hydroxylated (1̄11) face of monoclinic-phase HfO₂ bearing 2.3 terminal and 2.3 bridging OH groups per square nanometer, Si atom (in C3H7Cl2Si; bonded to C and 2 Cl, and to 2 O of the surface) of the adsorbed product of the step O-H* + Si(nPr)Cl3 → O-Si(nPr)Cl2* + HCl, coverage 0.76 per nm²
functional: r2SCAN ΔSCF on r2SCAN+rVV10 geometries
remark: its lab check passed, but had no case like this; the product may have lower forms
core-level Si 2p3/2 binding energy (from the vacuum level of the adsorbate-free surface, calibrated to one measured line): 106.88 eV